## RhLaP [I4$_1$md]
DFT (r2SCAN) results
average volume per atom: 21 Å³ per atom

## VTaSr$_2$O$_6$ [Fm$\bar{3}$m]
DFT (r2SCAN) results
average volume per atom: 12 Å³ per atom

## CaNaN [P4/mmm]
DFT (r2SCAN) results
average volume per atom: 20 Å³ per atom

## CrLiF$_6$ [R$\bar{3}$]
r2SCAN+U results
average volume per atom: 12 Å³ per atom

## TaCaF$_7$ [Pmmn]
hybrid DFT (HSE06) results
average volume per atom: 15 Å³ per atom

## Pt5Al3 [Pbam]
DFT-PBE results
average volume per atom: 15 Å³ per atom

## Cs$_2$H$_{17}$ [P3], ISPIN = 1
DFT (r2SCAN) results
average volume per atom: 15 Å³ per atom

## K2CuNbSe4 [Fddd]
DFT-PBE results
average volume per atom: 30 Å³ per atom